Computed values

SrBiO2Cl (Cmcm) by r²SCAN → rms displacement along one axis at 298 K (Sr) 0.103 Å, rms displacement along one axis at 298 K (Bi) 0.092 Å, rms displacement along one axis at 298 K (O) 0.103 Å, rms displacement along one axis at 298 K (Cl) 0.146 Å
fluorite-type barium chloride by r2SCAN+rVV10 → rms displacement along one axis at 298 K (Ba) 0.119 Å, rms displacement along one axis at 298 K (Cl) 0.130 Å
Sr3CoRuO6 (C2/c) by r2SCAN+U → rms displacement along one axis at 298 K (Sr) 0.076 Å, rms displacement along one axis at 298 K (Co) 0.085 Å, rms displacement along one axis at 298 K (Ru) 0.059 Å, rms displacement along one axis at 298 K (O) 0.086 Å
Gd2O3 (Ia-3) by r²SCAN → rms displacement along one axis at 298 K (Gd) 0.065 Å, rms displacement along one axis at 298 K (O) 0.078 Å
CaAl2SiO6 (Cc) by r²SCAN → rms displacement along one axis at 298 K (Ca) 0.073 Å, rms displacement along one axis at 298 K (Al) 0.061 Å, rms displacement along one axis at 298 K (Si) 0.057 Å, rms displacement along one axis at 298 K (O) 0.072 Å
Sr2B2O5 (strontium pyroborate) (P2_1/c, no. 14) by r²SCAN → rms displacement along one axis at 298 K (Sr) 0.088 Å, rms displacement along one axis at 298 K (B) 0.087 Å, rms displacement along one axis at 298 K (O) 0.104 Å
YbMgNiH4 (P2_13, no. 198) by r²SCAN → rms displacement along one axis at 298 K (Yb) 0.158 Å, rms displacement along one axis at 298 K (Mg) 0.102 Å, rms displacement along one axis at 298 K (Ni) 0.094 Å, rms displacement along one axis at 298 K (H) 0.164 Å
Sc9Al3N2 (P-3m1, no. 164) by r²SCAN → rms displacement along one axis at 298 K (Sc) 0.081 Å, rms displacement along one axis at 298 K (Al) 0.082 Å, rms displacement along one axis at 298 K (N) 0.072 Å
monoclinic gadolinium tungstate by r²SCAN → rms displacement along one axis at 298 K (Gd) 0.074 Å, rms displacement along one axis at 298 K (W) 0.078 Å, rms displacement along one axis at 298 K (O) 0.101 Å
Cs2TiCl6 (Fm-3m) by r2SCAN+rVV10 → rms displacement along one axis at 298 K (Cs) 0.155 Å, rms displacement along one axis at 298 K (Ti) 0.137 Å, rms displacement along one axis at 298 K (Cl) 0.154 Å
AgGaSiSe4 (I-4) by r2SCAN+rVV10 → rms displacement along one axis at 298 K (Ag) 0.149 Å, rms displacement along one axis at 298 K (Ga) 0.111 Å, rms displacement along one axis at 298 K (Si) 0.096 Å, rms displacement along one axis at 298 K (Se) 0.109 Å
SrCaTi2N4 (P4mm, no. 99) by r²SCAN → rms displacement along one axis at 298 K (Sr) 0.079 Å, rms displacement along one axis at 298 K (Ca) 0.102 Å, rms displacement along one axis at 298 K (Ti) 0.061 Å, rms displacement along one axis at 298 K (N) 0.089 Å